The reaction N-H* + ZrCl4 → N-ZrCl3* + HCl (first ligand exchange) on TiN(111) capped by a complete NH layer occupying the next N layer's sites (0.93 nm² cell) was studied in r2SCAN+rVV10, where its transition-state interatomic distance of the H–Cl bond made in the reaction equals 1.44 Å, its transition-state interatomic distance of the Zr–N bond made in the reaction equals 2.21 Å, its R(N-H) in the transition-state geometry, bond broken equals 1.52 Å, its R(Zr-Cl) in the transition-state geometry, bond broken equals 3.31 Å and its lower-bound estimate of the transition structure's imaginary frequency equals 278 1/cm.